First-principles data

Task: estimate the r²SCAN result for a germanium dangling bond back-bonded to three germanium atoms near the interface of GeO$_2$ with Ge(001) (0.9 Å into the Ge from interface 1, total charge 0, reaction: Ge-F + H2O → Ge-OH + HF) (remark: one path at one site in one model; HSE06 and r2SCAN have different tops; not checked against measurements).
Answer: forward barrier 1.02 eV and reverse barrier 0.80 eV

Q: What does r²SCAN give for a regular Si-O bond in the near-interface region of SiO$_2$ on the (001) surface of Si$_{0.75}$Ge$_{0.25}$ strained to Si (0.8 Å into the amorphous SiO2 from interface 1, total charge 0, reaction: Si-O + H2O → Si-OH + H-O) (remark: one path at one site in one model; the bonds that change differ from those named; not checked against measurements)?
A: The forward barrier is 2.08 eV, the reverse barrier is 0.52 eV and the reaction energy (final less initial state) is 1.57 eV.